A neutral Al-on-Ge antisite in Co2Al2Ge (P-3m1) (30-atom cell) was studied in HSE, where its DOS within ~0.4 eV of E<sub>F</sub> equals 0.468 states/eV per atom.
Pd substituting for Cu in RuIrCuAl (P4mm) (1 in 8) was studied in r²SCAN, where its unit-cell parameter a equals 2.753 Å, its c-axis length equals 7.097 Å, its average nearest-neighbor distance at the 13-coordinate dopant site equals 2.747 Å and its relative change in volume per atom equals 2.723 %.
the In<sub>2</sub>Cu<sub>2</sub>AgNi (11-20) surface (P3m1) (film 8.8 angstroms in thickness) was studied in HSE (remark: doubtful: it includes the strain energy of another functional's geometry), where its surface energy per unit area equals 0.96 J/m².
Within GGA-PBEsol, V<sub>Fe</sub><sup>×</sup> in NiCo<sub>6</sub>Fe<sub>2</sub>Y<sub>3</sub> (C2/m) (supercell of 36 atoms) (remark: doubtful: it relaxed to a cell whose proportions differ from the given one's by over 8%) is found to have a DOS within ~0.4 eV of E<sub>F</sub> of 1.220 states/eV per atom, a spin polarisation near the Fermi level of -44.54 %, a total magnetization of the cell of 29.73 μB and a maximum local spin moment of 2.412 μB.
Au<sub>3</sub>Mg<sub>5</sub> (I4/mcm) was studied in LDA, where its DOS within ~0.4 eV of E<sub>F</sub> equals 0.274 states/eV per atom.
H<sub>i</sub><sup>×</sup> in CoRuY<sub>2</sub>Si<sub>2</sub> (P-4m2) (24-atom cell, μ<sub>i</sub> = μ<sub>i</sub>(pure element)) was studied in PET-OMat-S (machine-learned potential), where its formation energy E<sub>f</sub> equals -0.70 eV.
Within HSEsol, the NiLa<sub>5</sub>Te<sub>2</sub> (010) surface (Pbam) (film 6.3 angstroms in thickness) (remark: doubtful: it includes the strain energy of another functional's geometry) is found to have a surface energy per unit area of 0.78 J/m².
Within r²SCAN, Pt<sub>Ir</sub> in IrFe<sub>4</sub>Cr (F-43m) (1/4 substitution) is found to have a DOS within ~0.4 eV of E<sub>F</sub> of 0.830 states/eV per atom, a spin polarisation near the Fermi level of 35.38 %, a total magnetization of the cell of 61.46 μB and a maximum local spin moment of 3.272 μB.
Within MACE-MPA-0 (machine-learned potential), Zr2HfSiO8 (I-4) is found to have a maximum phonon frequency at Γ (simulation cell) of 773.1 cm^-1 and a mixing energy relative to ZrHfO<sub>4</sub> and ZrSiO<sub>4</sub> in the I41/a structure of -0.268 meV atom⁻¹.
Within HSE, Ga<sub>Sn</sub><sup>×</sup> in SnAlGa<sub>6</sub> (P4/mmm) (supercell of 32 atoms) is found to have a DOS within ~0.4 eV of E<sub>F</sub> of 0.426 states/eV per atom.
Within GGA-PBEsol, the ordered In<sub>0.25</sub>Al<sub>0.75</sub>As<sub>0.25</sub>Sb<sub>0.75</sub> (010) surface (Cm) (film 10.8 angstroms in thickness) is found to have an ionization potential of 4.89 eV.
The (11-20) surface of FrScSe2 (P63/mmc) (8.0 Å film) was studied in r²SCAN, where its surface energy per unit area equals 0.32 J/m².